First-principles data

When orthorhombic NaAlI4(011) surface [Pnma] (terminated by I over I and I, from the bulk band edges) is calculated with HSE, the electron affinity is 2.45 eV.
We ran r2SCAN+rVV10 on tetragonal In2GaAs3(001) surface [I-4m2] (terminated by a half layer of Ga over As, from the bulk band edges) and found that its electron affinity is 4.69 eV.
We ran HSE on monoclinic AgPd(SO4)2(101) surface [C2/m] (terminated by 4 O over S, from the bulk band edges) and found that its electron affinity is 6.87 eV.
We ran r²SCAN on orthorhombic LiGe2N3(010) surface [Cmc21] (terminated by LiGe2N2 over N, from the bulk band edges) and found that its electron affinity is 2.75 eV.
When the (101) surface of BiCuOSe [P4/nmm] (ending in Se over CuO, from the bulk band edges) is calculated with r²SCAN, the electron affinity is 4.47 eV.
We ran r2SCAN+rVV10 on monoclinic In2Te5(10-1) surface [C2/m] (terminated by a half layer of Te over Te and Te, from the bulk band edges) and found that its electron affinity is 4.24 eV.
When zircon-type TaBO4(110) surface (terminated by 2 O over TaB, from the bulk band edges) is calculated with r²SCAN, the electron affinity is 4.54 eV.
We ran HSE on orthorhombic Ca3In2As4(010) surface [Pnnm] (terminated by Ca over As, from the bulk band edges) and found that its electron affinity is 2.37 eV.
When trigonal InSiS3(2-1-15) surface [P-31m] (terminated by 3 S (out of In2S6) over Si, In2S3 (out of In2S6) and Si, from the bulk band edges) is calculated with r2SCAN+rVV10, the electron affinity is 4.71 eV.
We ran HSE on cubic Na3PSe4(110) surface (terminated by a half layer of Na over Se, from the bulk band edges) and found that its electron affinity is 2.56 eV.
We ran r²SCAN on the (001) surface of ScNbIr2Sb2 [Pmn21] (ending in half a plane of Ir over Ir and NbSb, from the bulk band edges) and found that its electron affinity is 3.59 eV.
When the (001) surface of BaNi2S4 [P21/m] (ending in BaS over BaS, from the bulk band edges) is calculated with HSE, the electron affinity is 3.13 eV.